DFT results

PBEsol run on monoclinic Au2 Cs1 K3 P2 in Pm finished: m_h* (harmonic average over directions) = 2.400 m₀, arithmetic mean of the Voigt and Reuss shear moduli = 8.69 GPa, Hill Young's modulus E_H = 23.11 GPa, Poisson's ratio (Voigt–Reuss–Hill average) = 0.330, longitudinal sound velocity v_l (polycrystalline) = 2.607 km/s
TASK run on trigonal Cd1 Mg5 S4 Te2 in P3m1 finished: m_h* (harmonic average over directions) = 0.572 m₀
r2SCAN+rVV10 run on tetragonal Ag1 Cu3 S4 Tl4 in I-42m finished: m_h* (harmonic average over directions) = 0.604 m₀, ω_max(Γ) of the simulation cell = 270.5 1/cm
r2SCAN run on rhombohedral Al1 Bi1 La1 O6 Sc1 in R3 finished: m_h* (harmonic average over directions) = 2.381 m₀
HSE06 run on BeAg2GeSe4 in I-42m finished: m_h* (harmonic average over directions) = 0.275 m₀
r2SCAN run on cubic As1 Ru1 Ta1 in F-43m finished: m_h* (harmonic average over directions) = 0.617 m₀
r2SCAN run on orthorhombic S1 Se1 Te2 Zn4 in Amm2 finished: m_h* (harmonic average over directions) = 0.266 m₀
r2SCAN run on LuSc2InN4 in I4/mmm (remark: doubtful: two programs disagree under PBEsol) finished: m_h* (harmonic average over directions) = 0.416 m₀
PBEsol run on monoclinic Ag1 Cs1 O2 in C2/c (remark: doubtful) finished: m_h* (harmonic average over directions) = 2.824 m₀
r2SCAN+rVV10 run on rhombohedral F4 H1 Li5 in R-3m finished: m_h* (harmonic average over directions) = 1.547 m₀
HSE06+D3(BJ) run on I8Br3Cl in P1 finished: m_h* (harmonic average over directions) = 1.696 m₀, arithmetic mean of the Voigt and Reuss shear moduli = 4.81 GPa, Hill Young's modulus E_H = 12.39 GPa, ω_max(Γ) of the simulation cell = 248.5 1/cm, alloy formation enthalpy from the P1 parent compounds I2Br and I2Cl = 3.603 meV atom⁻¹, Poisson's ratio (Voigt–Reuss–Hill average) = 0.286
PBEsol+U+D3(BJ)-ATM run on tetragonal VAsO5 (vanadyl arsenate) in P4/nmm finished: m_h* (harmonic average over directions) = 1.720 m₀, arithmetic mean of the Voigt and Reuss shear moduli = 38.07 GPa, Hill Young's modulus E_H = 95.27 GPa, elastic tensor component C11 = 229.6 GPa, elastic tensor component C12 = 72.37 GPa
PBEsol run on rhombohedral Be2 Cd1 Se5 Zn2 in R3m finished: m_h* (harmonic average over directions) = 0.422 m₀
PBEsol run on NaBaCaAgBr6 in R3 (remark: doubtful) finished: m_h* (harmonic average over directions) = 2.505 m₀
rMS-RPBEl run on triclinic Ga2 Mg1 S3 Te1 in P1 (remark: doubtful) finished: m_h* (harmonic average over directions) = 0.634 m₀
LDA run on monoclinic Al3 As2 Sb1 Se3 Zn3 in Cm finished: m_h* (harmonic average over directions) = 0.237 m₀, alloy formation enthalpy from the R3m parent compounds ZnAlAsSe and ZnAlSbSe = 1.351 meV atom⁻¹
PBEsol run on monoclinic Ag1 Ba2 Br5 in C2/c finished: m_h* (harmonic average over directions) = 0.859 m₀, arithmetic mean of the Voigt and Reuss shear moduli = 8.54 GPa, Hill Young's modulus E_H = 23.32 GPa, Poisson's ratio (Voigt–Reuss–Hill average) = 0.366, longitudinal sound velocity v_l (polycrystalline) = 2.795 km/s
OFR2 run on Al3GaTe2SeS in Cm finished: m_h* (harmonic average over directions) = 0.589 m₀
PBEsol run on Rb2CaF4 in I4/mmm (remark: doubtful) finished: m_h* (harmonic average over directions) = 4.780 m₀
LDA run on rhombohedral Cd1 Pb1 Se2 in R-3m (remark: doubtful: the gap is so narrow that the bands may be inverted) finished: m_h* (harmonic average over directions) = 0.411 m₀
PBEsol run on InGaAl2Sb2As2 in Cm (remark: doubtful: the gap is so narrow that the bands may be inverted) finished: m_h* (harmonic average over directions) = 0.083 m₀
BEEF-vdW run on tetragonal H2 Kr1 in P4_2/mnm (remark: doubtful) finished: m_h* (harmonic average over directions) = 5.532 m₀
r2SCAN+D3(BJ)-ATM run on monoclinic Li2 S1 Te3 Tl2 in C2 finished: m_h* (harmonic average over directions) = 0.290 m₀
r2SCAN+D3(BJ) run on ScIn3AlN5 in R3m finished: m_h* (harmonic average over directions) = 0.535 m₀
HLE17 run on monoclinic Be1 Cd2 Mg1 Te4 in Pm finished: m_h* (harmonic average over directions) = 0.435 m₀
LDA run on rhombohedral Al1 Ga3 In3 P7 in R3m finished: m_h* (harmonic average over directions) = 0.223 m₀
PBEsol run on rhombohedral As1 S3 Sn1 in R-3 finished: m_h* (harmonic average over directions) = 0.678 m₀
rVV10 run on HfSn3S7Se in P3m1 finished: m_h* (harmonic average over directions) = 0.532 m₀, arithmetic mean of the Voigt and Reuss shear moduli = 21.28 GPa, Hill Young's modulus E_H = 53.50 GPa, elastic tensor component C11 = 118.5 GPa, elastic tensor component C12 = 31.01 GPa
r2SCAN+D3(BJ) run on rhombohedral B1 Cd2 Cl2 Cs1 O3 in R32 finished: m_h* (harmonic average over directions) = 2.157 m₀, ω_max(Γ) of the simulation cell = 1242 1/cm
WC run on trigonal C3 Hf1 Si2 in P3m1 finished: m_h* (harmonic average over directions) = 0.466 m₀
HLE17 run on RbZnSb in P63/mmc finished: m_h* (harmonic average over directions) = 0.102 m₀
vdW-DF3-opt2 run on rhombohedral Au1 C4 Cs3 N4 in R3c (remark: doubtful) finished: m_h* (harmonic average over directions) = 3.756 m₀